Al(111)/wz-AlN(0001)/Al(111) heterostructure under short-circuit conditions, 8 cation planes thick, fcc Al strained to fit the film, abrupt single-domain model, polarized from bottom to top, with one N vacancy in the layer of cation plane 3 from the bottom, one per 58 Å², neutral cell, planes counted from the interface that the polarization points away from by r2SCAN+rVV10 (remark: not checked against measurements; an electrode reconstructed) => shift of the local bands in cation layer 7 caused by the defect, measured from the Fermi energy -0.18 eV, shift of the local bands in cation layer 8 caused by the defect, measured from the Fermi energy -0.04 eV
a shorted capacitor of polar (Pca21) Hf0.5Zr0.5O2 (001) between Ti-ended TiN(111) electrodes, 8 cation planes thick, ordered alloy, rock-salt TiN strained to fit the film, abrupt single-domain model, polarization counted from cubic fluorite, polarized from bottom to top, with one added O atom in the bottom electrode, one per 79 Å², neutral cell, planes counted from the interface that the polarization points away from by r2SCAN+rVV10 (remark: not checked against measurements; an electrode reconstructed; the defect may be spread over several sites; the film became distorted at an interface) => shift of the local bands in cation layer 7 caused by the defect, measured from the Fermi energy 0.00 eV, shift of the local bands in cation layer 8 caused by the defect, measured from the Fermi energy 0.01 eV
shorted parallel-plate capacitor made of (0001)-oriented WZ Al0.67Sc0.33N and (111)-oriented, titanium-terminated TiN electrodes, 8 cation planes thick, ordered alloy with zigzag chains of the rarer cation, rock-salt TiN strained to fit the film, abrupt single-domain model, polarized from bottom to top, with one N vacancy in the layer of cation plane 7 from the bottom, one per 55 Å², neutral cell, planes counted from the interface that the polarization points away from by r2SCAN+rVV10 (remark: not checked against measurements; the electrode is strained by up to 5.6%) => shift of the local bands in cation layer 7 caused by the defect, measured from the Fermi energy -0.70 eV, shift of the local bands in cation layer 8 caused by the defect, measured from the Fermi energy -0.30 eV